Computed values

r2SCAN+rVV10 predicts that K8I3Br4 (space group C2/m, no. 12) has a hull distance of 42 meV atom⁻¹, an E_coh of 2.87 eV per atom, a mass per unit volume of 2.71 g/cm^3 and a SOC-corrected formation energy of -1.684 eV per atom.
r²SCAN predicts that Ba12Pd6Sn (space group Im-3, no. 204) has a hull distance of 41 meV atom⁻¹, an E_coh of 3.24 eV per atom, a N(EF) of 0.66 per eV per atom and a γ_band of 29.6 mJ/(mol K²).
r²SCAN predicts that Ca2BiZrO6 (space group R3, no. 146) has a hull distance of 67 meV atom⁻¹, an E_coh of 5.66 eV per atom and a SOC-corrected formation energy of -2.690 eV per atom.
r2SCAN+U+rVV10 gives Co2MnO6 (space group C2/m, no. 12) a hull distance of 163 meV atom⁻¹ and a mass per unit volume of 4.91 g/cm^3.